Calculated properties

a Si vacancy with added H near the interface of pseudomorphic Si0.75Ge0.25 on Si(001) (3.4 Å into the Si from interface 1) was studied in HSE (remark: one site in one model; a nearby site is lower; a lower state of another sort isn't counted; not checked against measurements), where its binding energy (positive if bound) relative to interstitial H 6.8 Å into the Si (Fermi level at the VBM of Si0.75Ge0.25) equals 1.93 eV and its binding energy (positive if bound) relative to interstitial H 6.8 Å into the Si (Fermi level at mid-gap of Si0.75Ge0.25) equals 2.39 eV.